Calculated properties

We ran r2SCAN on Y2FeGa6 intermetallic [Fm-3m] and found that its slope of ln(magnetic moment) vs. ln(volume) is 1.51 and its B is 82.8 GPa.

We ran r2SCAN+rVV10 on C2H6N6O2 [Cc] and found that its bulk modulus B is 24 GPa.

We ran r2SCAN on Ag5Cu3HP4O16 [C2/c] and found that its magnetization is 0.034 T.

When Ba2AmSbO6 [R-3] is calculated with r2SCAN, the Am atomic magnetic moment μ(Am) is 5.36 μB.

When yttrium platinum zinc germanide (Y2Pt3ZnGe4) [P-4m2] is calculated with r2SCAN (remark: metallic, and in good metals electrons carry most of the heat), the Pugh's ratio B/G is 3.77, the longitudinal elastic wave velocity (v_l) is 4.19 km s⁻¹, the transverse acoustic velocity is 1.86 km s⁻¹, the average acoustic velocity is 2.09 km s⁻¹, the Debye temperature θ_D is 237 K and the glass limit of κ_lat is 0.63 W/m-K.

We ran r2SCAN on titanite-type CaAlSiO4F and found that its elastic tensor component C44 is 53.4 GPa, its elastic tensor component C55 is 101 GPa, its elastic tensor component C66 is 92.6 GPa, its elastic tensor component C15 is 54.4 GPa, its elastic tensor component C25 is 7.0 GPa and its elastic tensor component C35 is 4.7 GPa.

We ran r2SCAN on Mg3Pd2Ga7 [R-3m] and found that its Pd 4d PDOS at E_F (states/eV/Pd atom) is 0.19, its Ga 4s PDOS at E_F (states/eV/Ga atom) is 0.11 and its Ga 4p PDOS at E_F (states/eV/Ga atom) is 0.34.

We ran r2SCAN on samarium rhodium silicide (SmRh3Si2) [P6/mmm] and found that its reflectivity at 450 nm is 40 %, its reflectivity at 550 nm is 65 %, its reflectivity at 633 nm is 62 % and its reflectivity at 650 nm is 62 %.

We ran r2SCAN + spin-orbit coupling on C17H15N3 [P-1] and found that its SOC-induced valence-band spin splitting is 0.00 meV, its valence-band spin-splitting strength α_v is 0.00 eV Å, its spin splitting of the conduction band is 0.00 meV and its spin-splitting parameter α of the conduction band is 0.00 eV Å.

When C15H17BrO3S [P-1] is calculated with r2SCAN+rVV10 shifted to the HSE06 gap, the photon energy hν at the 1 per micron onset of direct absorption is 4.58 eV, the calculated absorption edge offset above E_g is 0.29 eV, the photon energy hν at the 10 per micron onset of direct absorption is 4.65 eV, the optical absorption coefficient for vertical transitions at a wavelength of 589 nm is 0.00 per μm and the ideal solar conversion efficiency of a 0.5 micron thick PV cell without phonon-assisted absorption is 0.0 %.

When CaNi2Ga9 intermetallic [P6/mmm] is calculated with r2SCAN, the Ca 3d PDOS at E_F (states/eV/Ca atom) is 0.27, the Ni 3d PDOS at E_F (states/eV/Ni atom) is 0.48, the Ga 4s PDOS at E_F (states/eV/Ga atom) is 0.13 and the Ga 4p PDOS at E_F (states/eV/Ga atom) is 0.19.

When La12In3Sn intermetallic [P4/mmm] is calculated with r2SCAN, the calculated band gap with SOC is 0.00 eV.